Relaxed structures from a DFT study of an N vacancy near the interface of HfO2 on GaN(0001)

They can include metastable forms and reference structures, such as a clean host or a free molecule. Learned potentials proposed many of the starting structures, and made any amorphous part.

A reaction's end (Ga75H5Hf36N74O73, charge +2), relaxed in r2SCAN:
263
Lattice="11.4785 0 0 -0.4415 11.47 0 0.3635 -0.1144 23.3649" pbc="T T T"
N 8.894 2.546 0.011
N 5.774 3.362 0.046
N 6.723 0.39 0.087
N 0.567 1.568 0.101
N 2.552 3.966 0.116
N 10.943 4.7 0.1
N 4.882 6.359 0.121
N 10.267 7.848 0.084
N 0.994 10.235 0.117
N 1.845 7.013 0.175
N 7.011 8.603 0.223
N 4.164 9.315 0.21
N 3.649 0.957 0.302
N 8 5.614 0.26
N 9.326 10.9 0.317
Ga 10.683 2.876 0.735
Ga 4.364 4.544 0.713
Ga 0.556 8.418 0.714
Ga 8.83 9.048 0.712
Ga 2.791 10.571 0.749
Ga 8.477 0.806 0.802
Ga 5.38 1.598 0.835
Ga 7.546 3.759 0.753
Ga 1.23 5.244 0.787
Ga 9.823 6.09 0.806
Ga 5.842 10.06 0.842
Ga 2.231 2.177 0.864
Ga 3.557 7.583 0.919
Ga 6.631 6.826 0.961
Ga -0.343 11.364 0.964
N 10.651 2.953 2.728
N 7.562 3.772 2.726
N 4.433 4.538 2.713
N 1.327 5.276 2.742
N 0.495 8.365 2.703
N 8.876 9.104 2.713
N 2.716 10.637 2.741
N 8.451 0.719 2.759
N 5.355 1.5 2.773
N 2.247 2.206 2.794
N 9.758 6.071 2.755
N 3.566 7.584 2.842
N 5.811 9.943 2.791
N 6.648 6.82 2.867
N -0.39 11.384 2.862
Ga 6.689 0.24 3.426
Ga 3.59 0.942 3.401
Ga 0.479 1.712 3.44
Ga 8.884 2.493 3.394
Ga 5.787 3.285 3.365
Ga 2.67 4.007 3.35
Ga 11.048 4.749 3.369
Ga 8.012 5.536 3.403
Ga 4.871 6.291 3.433
Ga 1.762 7.064 3.373
Ga 10.208 7.86 3.374
Ga 7.125 8.646 3.394
Ga 4.042 9.398 3.391
Ga 0.967 10.11 3.416
Ga 9.3 10.875 3.41
N 5.789 3.247 5.324
N 2.674 3.99 5.301
N 11.039 4.756 5.327
N 1.761 7.052 5.33
N 10.186 7.842 5.345
N 4.018 9.377 5.347
N 6.672 0.193 5.374
N 3.577 0.942 5.362
N 0.47 1.709 5.388
N 8.861 2.477 5.361
N 7.998 5.528 5.356
N 4.886 6.303 5.426
N 7.119 8.631 5.358
N 0.93 10.108 5.375
N 9.307 10.883 5.369
Ga 4.427 4.458 5.911
Ga 1.335 5.247 5.929
Ga 6.719 6.845 5.918
Ga 3.499 7.619 5.918
Ga 8.438 0.688 6.011
Ga 5.347 1.463 5.98
Ga 2.241 2.216 5.978
Ga 10.621 2.984 6.005
Ga 7.542 3.749 5.996
Ga 9.76 6.062 5.984
Ga 0.461 8.33 6.018
Ga 8.883 9.112 6.032
Ga 5.774 9.879 6.003
Ga 2.687 10.63 6.006
Ga 11.075 11.383 6.003
N 1.317 5.182 7.849
N 5.351 1.464 7.93
N 2.251 2.21 7.937
N 4.434 4.497 7.895
N 6.688 6.846 7.919
N 3.516 7.579 7.908
N 8.43 0.663 7.971
N 10.606 2.969 7.975
N 7.52 3.75 7.963
N 9.726 6.069 7.953
Ga 4.898 6.316 8.003
N 0.464 8.305 7.977
N 8.876 9.103 8.004
N 5.746 9.859 7.962
N 2.678 10.6 7.965
N 11.076 11.38 7.966
Ga 3.585 0.929 8.529
Ga 6.653 0.17 8.587
Ga 0.485 1.692 8.576
Ga 8.839 2.448 8.583
Ga 5.743 3.244 8.593
Ga 2.681 3.991 8.558
Ga 11.016 4.774 8.552
Ga 7.973 5.539 8.576
Ga 1.762 6.969 8.627
Ga 7.097 8.64 8.621
Ga 3.992 9.33 8.623
Ga 0.905 10.089 8.604
Ga 10.189 7.825 8.677
Ga 9.327 10.884 8.657
H 4.334 6.196 9.967
N 3.598 0.96 10.446
N 6.661 0.168 10.536
N 0.499 1.729 10.545
N 5.691 3.269 10.544
N 7.893 5.559 10.526
N 8.84 2.465 10.556
N 2.67 4.076 10.571
N 11.013 4.861 10.579
Ga 1.372 5.551 10.61
N 7.053 8.644 10.568
N 3.95 9.34 10.606
N 0.893 10.113 10.569
N 9.338 10.902 10.635
N 10.148 7.829 10.678
N 4.704 6.303 10.91
Ga 10.642 3.033 11.049
Ga 5.347 1.451 11.15
Ga 2.301 2.236 11.073
Ga 7.473 3.745 11.055
Ga 6.609 6.873 11.124
Ga 2.656 10.703 11.128
Ga 8.405 0.656 11.191
Ga 11.538 -0.028 11.302
Ga 9.613 6.062 11.337
Ga 5.738 9.918 11.293
Ga 0.308 8.493 11.393
Ga 8.803 9.136 11.36
Ga 4.39 4.411 11.467
Ga 3.495 7.708 11.486
O 1.636 7.006 11.848
O 2.546 2.08 12.906
O 10.592 2.861 12.913
O 7.476 3.651 12.916
H 8.786 9.208 12.912
O 2.622 10.894 12.939
O 5.429 1.303 12.956
O 6.439 6.923 12.957
O 8.346 0.645 13.123
O 9.067 6.124 13.14
O 0.387 0.147 13.154
O 0.477 8.805 13.229
O 5.738 9.941 13.15
O 4.667 4.383 13.296
O 3.475 7.938 13.324
Hf 0.784 2.089 13.93
Hf 8.844 2.501 13.913
Hf 1.576 7.215 13.982
Hf 3.96 0.896 14.118
Hf 6.796 5.24 14.102
Hf 5.274 8.121 14.281
Hf 1.226 10.351 14.414
O 0.061 6.011 14.553
O 1.614 3.735 14.701
Hf 7.001 11.073 14.673
O 5.155 6.238 14.888
O 8.822 4.201 15.038
O 6.962 9.008 15.002
Hf 9.575 6.236 15.062
O 1.837 1.013 15.273
Hf 4.003 4.529 15.259
O 3.057 10.661 15.325
O 10.466 1.919 15.352
O 2.581 6.064 15.37
O 5.713 0.353 15.55
O 7.845 1.757 15.595
O 4.136 2.39 15.635
O 1.509 8.405 15.562
O 7.623 6.415 15.729
O 6.037 4.108 15.753
O -0.128 10.236 15.866
O 8.606 10.715 15.937
Hf 0.839 4.858 16.175
O 4.318 8.473 16.183
O 9.8 7.939 16.298
Hf 10.708 0.235 16.671
Hf 7.861 8.731 16.743
Hf 6.108 2.163 16.759
O 10.173 5.198 16.772
Hf 9.409 3.17 16.891
Hf 4.308 10.437 16.895
O 2.627 4.136 17.016
Hf 2.564 1.988 17.111
Hf 2.958 7.227 17.061
O 4.543 5.661 17.18
Hf 0.063 8.673 17.241
O 6.345 10.113 17.179
O 11.579 3.412 17.339
O 0.829 6.536 17.401
Hf 6.672 5.486 17.463
O 7.558 3.521 17.604
O 0.91 1.052 17.724
O 3.573 0.417 17.88
O 9.818 1.509 18.042
O 6.766 7.496 18.015
O 2.057 8.916 17.985
O 4.44 2.727 18.23
O 10.617 10.254 18.196
O 6.185 0.848 18.331
O 8.534 5.957 18.633
Hf 10.508 5.781 18.741
O 8.269 9.469 18.716
Hf 3.739 4.607 18.81
O 4.51 9.852 18.899
O 3.085 6.631 19.035
Hf 11.556 2.307 19.148
O 10.756 7.752 19.105
O 5.795 4.88 19.248
Hf 6.485 10.513 19.204
O 2.024 3.154 19.293
O 10.181 3.873 19.439
Hf 4.443 1.032 19.726
Hf 7.918 7.551 19.814
Hf 2.935 8.959 19.798
Hf 9.728 10.472 19.968
O 11.481 0.587 20.303
O 8.459 0.164 20.426
O 6.512 8.919 20.527
O 2.544 10.731 20.54
O 5.649 2.453 20.718
O 5.861 0.023 20.798
O 9.987 5.998 20.939
O 1.482 7.958 20.926
O 3.851 4.656 20.96
O 1.251 5.253 20.963
O 9.137 8.702 20.991
O 4.093 7.862 21.074
O 2.909 1.597 21.151
O 11.586 2.878 21.227
O 7.982 3.49 21.199
Hf 6.132 4.377 21.165
O 6.901 6.41 21.201
O 11.241 9.872 21.242
Hf 10.953 7.827 21.305
Hf 7.227 1.345 21.533
Hf 2.051 3.41 21.463
Hf 9.99 4.033 21.549
Hf 2.697 6.441 21.501
Hf 1.474 -0.026 21.626
Hf 5.795 8.004 22.117
H 8.229 5.742 22.638
H 4.001 0.943 22.651
H 9.775 10.809 22.669

A reaction's end (Ga75H5Hf36N74O73, charge +2), relaxed in r2SCAN:
263
Lattice="11.4785 0 0 -0.4415 11.47 0 0.3635 -0.1144 23.3649" pbc="T T T"
N 8.924 2.625 0.028
N 5.772 3.45 0.046
N 6.726 0.446 0.06
N 0.579 1.64 0.127
N 2.561 4.033 0.124
N 10.947 4.754 0.119
N 4.866 6.429 0.13
N 10.267 7.893 0.078
N 0.994 10.285 0.109
N 1.841 7.069 0.213
N 7.015 8.662 0.21
N 4.163 9.376 0.198
N 3.654 1.023 0.311
N 8.003 5.671 0.262
N 9.333 10.957 0.293
Ga 4.364 4.615 0.738
Ga 0.547 8.469 0.728
Ga 8.835 9.103 0.704
Ga 8.486 0.872 0.78
Ga 5.391 1.672 0.817
Ga 10.704 2.941 0.776
Ga 7.55 3.821 0.766
Ga 1.227 5.293 0.817
Ga 9.822 6.139 0.823
Ga 5.843 10.112 0.842
Ga 2.796 10.633 0.754
Ga 2.237 2.242 0.889
Ga 3.558 7.657 0.941
Ga 6.634 6.884 0.958
Ga -0.34 11.435 0.954
N 8.45 0.781 2.739
N 7.553 3.833 2.737
N 4.421 4.598 2.727
N 0.492 8.418 2.718
N 8.869 9.157 2.71
N 2.714 10.692 2.745
N 5.359 1.565 2.759
N 2.248 2.279 2.819
N 10.651 3.021 2.76
N 1.326 5.337 2.773
N 9.753 6.122 2.778
N 5.808 9.996 2.792
N 6.643 6.876 2.854
N 3.559 7.647 2.851
N -0.394 11.441 2.854
Ga 6.688 0.3 3.414
Ga 3.595 1.003 3.392
Ga 0.476 1.769 3.445
Ga 8.877 2.553 3.399
Ga 5.776 3.35 3.383
Ga 2.669 4.079 3.403
Ga 11.052 4.814 3.409
Ga 7.995 5.601 3.426
Ga 4.869 6.353 3.442
Ga 1.768 7.125 3.405
Ga 10.201 7.916 3.382
Ga 7.118 8.688 3.408
Ga 4.038 9.448 3.412
Ga 0.959 10.169 3.416
Ga 9.292 10.931 3.398
N 3.573 0.999 5.348
N 5.767 3.315 5.342
N 6.665 0.253 5.361
N 0.457 1.764 5.387
N 8.855 2.534 5.365
N 2.662 4.071 5.368
N 11.048 4.821 5.38
N 7.969 5.594 5.379
N 4.874 6.359 5.387
N 1.773 7.118 5.374
N 10.183 7.896 5.355
N 7.102 8.656 5.37
N 4.013 9.413 5.367
N 0.916 10.166 5.376
N 9.29 10.933 5.357
Ga 11.495 -0.029 5.992
Ga 8.427 0.742 6.006
Ga 5.339 1.523 5.975
Ga 2.233 2.265 5.966
Ga 10.613 3.037 6.018
Ga 7.53 3.807 6.001
Ga 4.437 4.572 5.982
Ga 1.332 5.339 6.004
Ga 9.732 6.117 5.994
Ga 6.642 6.877 6.008
Ga 3.542 7.633 5.991
Ga 0.456 8.389 6.018
Ga 8.862 9.16 6.023
Ga 5.777 9.933 5.989
Ga 2.685 10.684 5.984
N 5.339 1.501 7.928
N 2.219 2.242 7.915
N 4.425 4.56 7.929
N 5.758 9.914 7.94
N 2.667 10.664 7.932
N 11.483 -0.031 7.952
N 8.421 0.711 7.967
N 10.599 3.024 7.992
N 7.517 3.791 7.968
N 1.311 5.325 8.003
N 9.704 6.11 7.955
N 6.619 6.868 7.979
N 3.526 7.615 7.969
N 0.436 8.374 8.001
N 8.858 9.15 7.992
Ga 3.569 0.981 8.521
Ga 2.671 4.013 8.517
Ga 6.65 0.212 8.584
Ga 0.465 1.737 8.585
Ga 8.822 2.488 8.591
Ga 5.734 3.285 8.566
Ga 10.982 4.827 8.586
Ga 7.949 5.586 8.584
Ga 4.847 6.331 8.579
Ga 1.772 7.121 8.624
Ga 7.082 8.666 8.611
Ga 4 9.408 8.568
Ga 0.895 10.184 8.562
Ga 10.141 7.862 8.659
Ga 9.304 10.924 8.657
N 3.59 0.966 10.447
N 6.65 0.193 10.537
N 5.696 3.289 10.528
N 2.655 3.988 10.455
N 7.915 5.571 10.545
N 3.982 9.393 10.522
N 0.892 10.185 10.509
N 0.473 1.739 10.566
N 8.796 2.464 10.573
N 10.937 4.839 10.583
N 4.793 6.312 10.563
N 7.076 8.676 10.557
N 9.322 10.92 10.639
N 10.152 7.828 10.655
Ga 1.288 5.236 10.918
Ga 5.337 1.478 11.124
Ga 2.285 2.193 11.107
Ga 10.581 3 11.072
Ga 7.462 3.773 11.072
Ga 6.606 6.892 11.073
Ga 3.529 7.644 11.143
Ga 0.421 8.448 11.119
Ga 2.67 10.686 11.1
Ga 8.379 0.653 11.229
Ga 4.367 4.519 11.194
Ga 11.522 -0.037 11.298
Ga 5.733 9.926 11.259
Ga 9.598 6.088 11.383
Ga 8.819 9.149 11.363
O 1.657 5.522 12.62
O 5.392 1.363 12.937
O 10.507 2.8 12.934
O 7.402 3.679 12.949
O 6.536 6.941 12.908
H 8.827 9.188 12.914
O 2.633 10.809 12.923
O 2.435 1.935 12.962
H 3.007 4.493 13
O 3.478 7.75 13.02
O 0.693 8.578 12.967
O 3.976 4.298 13.085
O 5.626 9.882 13.108
O 0.357 0.03 13.16
O 8.287 0.613 13.174
O 9.082 6.086 13.229
Hf 1.671 7.019 13.861
Hf 0.662 2.018 13.979
Hf 8.758 2.464 13.963
Hf 3.951 0.852 14.058
Hf 6.982 5.327 14.133
Hf 5.252 8.1 14.114
Hf 1.187 10.16 14.319
O 5.159 6.087 14.635
O 0.074 6.002 14.722
O 1.569 3.59 14.791
Hf 7.054 11.036 14.831
O 6.948 8.943 14.955
O 8.791 4.173 15.092
Hf 9.654 6.131 15.163
Hf 4.04 4.481 15.301
O 2.871 10.719 15.344
O 10.352 1.899 15.355
O 2.627 5.996 15.364
O 5.629 0.329 15.52
O 1.38 0.942 15.521
O 1.51 8.303 15.498
O 4.009 2.336 15.596
O 7.8 1.679 15.65
O 6.045 4.026 15.653
O 7.643 6.413 15.777
O 11.275 10.049 15.755
O 4.3 8.454 15.995
O 8.679 10.658 15.954
Hf 0.879 4.79 16.226
O 9.8 7.819 16.384
Hf 11.046 0.244 16.654
Hf 7.888 8.71 16.692
Hf 6.031 2.123 16.759
Hf 4.225 10.401 16.827
O 10.26 4.998 16.854
Hf 9.396 3.032 16.966
O 2.707 4.178 17.035
Hf 2.981 7.221 16.981
Hf 2.463 2.044 17.14
O 4.637 5.667 17.11
O 6.332 10.149 17.057
Hf 0.098 8.588 17.2
O 0.33 3.154 17.278
O 0.863 6.493 17.435
Hf 6.709 5.457 17.484
O 7.54 3.474 17.599
O 3.635 0.467 17.823
O 2.124 8.926 17.89
O 1.052 0.882 18.018
O 9.928 1.398 18.043
O 6.768 7.497 17.999
O 4.477 2.764 18.195
O 10.701 10.2 18.158
O 6.232 0.869 18.349
O 8.535 5.949 18.651
O 8.263 9.468 18.662
Hf 3.789 4.651 18.823
Hf 10.492 5.77 18.782
O 4.528 9.798 18.805
O 3.164 6.663 18.956
O 10.815 7.726 19.117
Hf 6.478 10.51 19.119
Hf 11.597 2.26 19.213
O 2.09 3.172 19.305
O 5.828 4.897 19.258
O 10.197 3.806 19.371
Hf 4.428 1.046 19.695
Hf 2.953 8.915 19.742
Hf 7.875 7.574 19.796
Hf 9.75 10.451 19.903
O 8.443 0.125 20.377
O 11.388 0.602 20.427
O 6.507 8.945 20.507
O 2.539 10.706 20.463
O 5.831 -0.003 20.743
O 5.63 2.45 20.724
O 10.056 5.941 20.937
O 1.527 7.934 20.921
O 9.158 8.685 20.936
O 3.909 4.674 20.973
O 1.343 5.268 20.982
O 2.898 1.569 21.145
O 4.115 7.863 21.051
O 11.63 2.932 21.235
O 7.992 3.451 21.177
Hf 6.157 4.365 21.193
O 6.902 6.429 21.213
O 11.285 9.839 21.165
Hf 10.986 7.818 21.284
Hf 7.211 1.293 21.465
Hf 2.107 3.429 21.474
Hf 1.497 -0.063 21.602
Hf 9.995 3.995 21.576
Hf 2.749 6.46 21.588
Hf 5.799 8.049 22.119
H 8.245 5.796 22.637
H 9.775 10.878 22.645
H 3.982 1.007 22.659

A reaction's end (Ga75H5Hf36N74O73, charge +2), relaxed in r2SCAN:
263
Lattice="11.4785 0 0 -0.4415 11.47 0 0.3635 -0.1144 23.3649" pbc="T T T"
N 8.898 2.596 0.029
N 6.713 0.427 0.082
N 0.568 1.626 0.114
N 5.762 3.42 0.051
N 2.544 4.015 0.118
N 10.936 4.734 0.112
N 4.855 6.41 0.138
N 10.258 7.873 0.086
N 0.985 10.27 0.12
N 1.831 7.047 0.208
N 7.003 8.642 0.215
N 4.15 9.355 0.202
N 3.64 1.008 0.312
N 7.988 5.651 0.269
N 9.318 10.94 0.307
Ga 4.353 4.591 0.732
Ga 0.541 8.451 0.728
Ga 8.823 9.083 0.709
Ga 8.47 0.851 0.799
Ga 5.375 1.651 0.832
Ga 10.681 2.924 0.765
Ga 7.535 3.801 0.77
Ga 1.216 5.275 0.817
Ga 9.809 6.116 0.82
Ga 5.832 10.093 0.847
Ga 2.786 10.617 0.754
Ga 2.224 2.23 0.889
Ga 3.542 7.633 0.943
Ga 6.623 6.864 0.965
Ga -0.352 11.419 0.952
N 7.54 3.818 2.747
N 4.408 4.58 2.727
N 0.48 8.403 2.723
N 8.852 9.142 2.713
N 2.708 10.681 2.745
N 8.436 0.766 2.756
N 5.345 1.549 2.775
N 2.236 2.265 2.822
N 10.637 3.007 2.758
N 1.314 5.321 2.777
N 9.74 6.101 2.777
N 5.796 9.979 2.797
N 6.631 6.86 2.863
N 3.547 7.63 2.856
N 11.071 11.435 2.853
Ga 6.673 0.281 3.423
Ga 3.58 0.99 3.404
Ga 0.465 1.76 3.45
Ga 8.866 2.54 3.406
Ga 5.762 3.336 3.391
Ga 2.659 4.064 3.408
Ga 11.04 4.798 3.411
Ga 7.984 5.585 3.435
Ga 4.858 6.333 3.445
Ga 1.756 7.108 3.41
Ga 10.182 7.897 3.372
Ga 7.102 8.672 3.417
Ga 4.027 9.434 3.412
Ga 0.95 10.163 3.403
Ga 9.281 10.915 3.4
N 10.15 7.879 5.34
N 6.651 0.235 5.371
N 3.559 0.987 5.365
N 0.451 1.763 5.398
N 8.846 2.523 5.376
N 5.753 3.305 5.352
N 2.655 4.061 5.379
N 11.041 4.812 5.389
N 7.958 5.583 5.393
N 4.864 6.341 5.392
N 1.759 7.107 5.387
N 7.08 8.643 5.381
N 4.001 9.402 5.367
N 0.908 10.172 5.357
N 9.28 10.919 5.359
Ga 8.415 0.727 6.007
Ga 5.33 1.511 5.981
Ga 2.228 2.261 5.988
Ga 10.603 3.031 6.027
Ga 7.516 3.793 6.007
Ga 4.426 4.56 6.006
Ga 1.325 5.32 6.012
Ga 9.723 6.104 6.003
Ga 6.626 6.863 6.023
Ga 3.542 7.624 5.986
Ga 0.419 8.401 5.965
Ga 8.841 9.147 6.024
Ga 5.756 9.918 6.008
Ga 2.675 10.665 5.992
Ga 11.043 11.435 5.986
N 11.471 -0.027 7.945
N 5.335 1.489 7.928
N 2.225 2.252 7.948
N 0.374 8.411 7.914
N 2.661 10.635 7.945
N 8.408 0.697 7.966
N 10.599 3.029 8.008
N 7.505 3.778 7.971
N 4.417 4.55 7.959
N 1.316 5.324 8.046
N 9.703 6.094 7.978
N 6.597 6.853 7.998
N 3.52 7.601 7.963
N 8.832 9.141 7.994
N 5.729 9.894 7.964
Ga 3.574 0.957 8.52
Ga 1.722 7.173 8.457
Ga 6.635 0.195 8.592
Ga 0.465 1.731 8.582
Ga 8.814 2.476 8.579
Ga 5.725 3.267 8.59
Ga 2.684 4.018 8.586
Ga 10.994 4.825 8.613
Ga 7.933 5.571 8.588
Ga 4.823 6.319 8.629
Ga 10.126 7.864 8.648
Ga 7.062 8.652 8.628
Ga 3.982 9.369 8.623
Ga 0.876 10.181 8.554
Ga 9.295 10.914 8.651
H 1.5 7.544 10.089
N 3.618 0.907 10.434
N 6.642 0.158 10.541
N 5.703 3.251 10.537
N 7.912 5.547 10.544
N 0.878 10.198 10.502
N 0.489 1.733 10.553
N 8.8 2.436 10.551
N 2.713 3.95 10.577
N 4.791 6.275 10.607
N 7.061 8.657 10.579
N 3.95 9.294 10.6
N 9.324 10.905 10.632
N 10.964 4.817 10.661
N 10.133 7.819 10.65
Ga 2.323 2.124 11.09
Ga 10.568 2.952 11.064
Ga 7.466 3.738 11.066
Ga 1.289 5.025 11.07
Ga 6.603 6.868 11.089
Ga 2.667 10.648 11.111
Ga 8.373 0.632 11.209
Ga 5.343 1.45 11.158
Ga 0.335 8.518 11.17
Ga 11.518 -0.028 11.296
Ga 5.723 9.908 11.301
Ga 4.447 4.484 11.373
Ga 9.578 6.084 11.383
Ga 3.619 7.556 11.395
Ga 8.799 9.142 11.363
O 1.968 6.441 11.937
O 2.52 2.023 12.92
O 10.558 2.785 12.915
O 7.487 3.636 12.929
O 6.44 6.93 12.923
H 8.841 9.182 12.915
O 2.627 10.874 12.916
O 5.399 1.315 12.962
O 0.666 8.673 12.992
O 0.382 0.065 13.147
O 8.324 0.61 13.141
O 4.66 4.439 13.225
O 9.016 6.101 13.184
O 3.53 7.924 13.223
O 5.743 9.954 13.163
Hf 0.751 2.017 13.95
Hf 8.82 2.461 13.942
Hf 1.652 7.1 13.883
Hf 3.942 0.872 14.123
Hf 6.863 5.276 14.074
Hf 5.28 8.12 14.243
Hf 1.251 10.225 14.338
O 0.074 6.003 14.519
O 1.516 3.733 14.6
Hf 7 11.041 14.716
O 5.224 6.235 14.889
O 6.994 8.968 14.978
O 8.871 4.161 15.06
Hf 9.621 6.192 15.096
Hf 4.071 4.509 15.201
O 1.834 1.017 15.308
O 2.63 6.015 15.32
O 3.025 10.621 15.301
O 10.452 1.85 15.35
O 5.682 0.333 15.55
O 1.515 8.352 15.454
O 7.835 1.704 15.617
O 4.142 2.389 15.616
O 6.08 4.085 15.71
O 7.669 6.395 15.743
O -0.089 10.199 15.819
O 8.638 10.669 15.951
Hf 0.871 4.812 16.148
O 4.326 8.448 16.131
O 9.827 7.9 16.306
Hf 10.754 0.186 16.666
Hf 7.876 8.693 16.726
Hf 6.097 2.144 16.753
O 10.234 5.143 16.793
Hf 9.433 3.128 16.92
Hf 4.281 10.395 16.871
O 2.652 4.116 16.966
Hf 2.984 7.185 17.01
Hf 2.544 1.978 17.107
O 6.343 10.105 17.127
O 4.566 5.627 17.156
Hf 0.111 8.635 17.199
O 0.179 3.304 17.269
O 0.873 6.528 17.333
Hf 6.674 5.463 17.437
O 7.571 3.507 17.595
O 3.599 0.41 17.849
O 0.947 0.973 17.783
O 2.114 8.907 17.906
O 9.847 1.46 18.043
O 6.744 7.478 17.997
O 4.443 2.715 18.224
O 10.636 10.197 18.175
O 6.213 0.848 18.338
O 8.551 5.979 18.623
Hf 10.508 5.784 18.746
O 8.261 9.445 18.693
Hf 3.746 4.597 18.799
O 4.519 9.824 18.873
O 3.103 6.628 18.986
Hf 11.576 2.275 19.142
O 10.876 7.728 19.102
O 5.809 4.866 19.235
Hf 6.485 10.5 19.166
O 2.03 3.171 19.286
O 10.194 3.844 19.375
Hf 4.441 1.011 19.708
Hf 7.862 7.539 19.811
Hf 2.94 8.903 19.757
Hf 9.738 10.436 19.943
O 11.463 0.571 20.321
O 8.461 0.125 20.412
O 6.503 8.924 20.526
O 2.531 10.69 20.493
O 5.637 2.428 20.727
O 5.856 -0.005 20.777
O 10.024 5.96 20.927
O 1.519 7.938 20.947
O 9.154 8.649 20.936
O 3.875 4.644 20.954
O 1.296 5.254 20.993
O 4.106 7.835 21.049
O 2.898 1.573 21.127
O 11.589 2.887 21.209
O 7.985 3.456 21.176
Hf 6.132 4.354 21.157
O 6.88 6.403 21.215
O 11.248 9.842 21.225
Hf 10.98 7.801 21.295
Hf 7.222 1.307 21.502
Hf 2.058 3.405 21.468
Hf 9.985 4.005 21.542
Hf 1.488 -0.06 21.602
Hf 2.731 6.432 21.569
Hf 5.78 8.028 22.132
H 8.224 5.767 22.644
H 3.978 0.998 22.662
H 9.758 10.859 22.658
